Simulation summary

formula	symmetry	system	method	remark	total magnetic moment per cell [Bohr magnetons]	maximum atom-resolved spin moment [Bohr magnetons]
chalcopyrite MgSiP2	I-42d	Re substituting for Mg, 1 in 16	AM05	-	0.998	0.401
CsCuS (cesium copper sulfide)	Cmcm	S-site Cl, 1 in 12	r2SCAN	doubtful: the cell isn't fully relaxed	1	0.122